compound & space group & system & functional & remark & result \\
\hline
MoCu2Se4 & I-42m & - & PBEsol+DMFT & - & largest lasting moment of a d shell in the paramagnet 0.002 μB; largest instantaneous moment of a d shell 1.754 μB \\
D019 Co3Mo & - & W replacing Mo (WMo), 1 out of 6 & SevenNet-l3i5 (machine-learned potential) & - & substitution energy -0.15 eV \\
CoI3 & R-3 & two-dimensional (2D) nanosheet, 3L & LDA & - & calculated band gap 0.61 eV \\
V3S4 & P63/m & - & LDA & doubtful: it includes the strain energy of another functional's geometry & formation energy -1.23 eV/atom \\
In2CuAu6(110) & P42/mnm & 12.5-Å-thick slab & r2SCAN & - & mean distance to the nearest neighbour 2.770 Å; distance between the film's outermost nuclei 11.08 Å; shortest distance between two atoms 2.657 Å \\
ZnBaCl4 & Pbcn & neutral Cl vacancy (VCl) (site 1 of 2), 24-atom host supercell, chemical potentials taken from the elemental phases & PET-OMat-S (machine-learned potential) & - & formation energy 3.71 eV \\
La6PS5(010) & C2/m & 12.4-Å-thick slab & r²SCAN+SOC & - & work function 2.05 eV \\
AlGa3As2Sb2 & Cm & - & PBEsol & - & formation energy -0.18 eV/atom \\